First-principles data

Crystal  System  Theory  Remark  Electron affinity χ [eV]
SnZnSe2  sheet  DFT (PBEsol)  doubtful  3.83
PbZrBr6  freestanding sheet, biaxially strained in plane by +1.5%  HSE06@PBE  -  3.57
BiSbSeTe2  freestanding sheet  r2SCAN meta-GGA  doubtful  4.75
ZrSnS4  freestanding sheet  rev-vdW-DF2  -  6.57
arsenic(III) sulfide (As2S3)  freestanding sheet  revPBE+D3  -  4.50
Bi2O2ClBr  freestanding sheet  PBEsol+D3  -  4.74
Sn3Ge5S4Se4  sheet  HSE06 hybrid DFT  doubtful  3.77
SnSiSSe3  freestanding sheet, biaxially strained in plane by -1.2%  r2SCAN meta-GGA  doubtful  5.49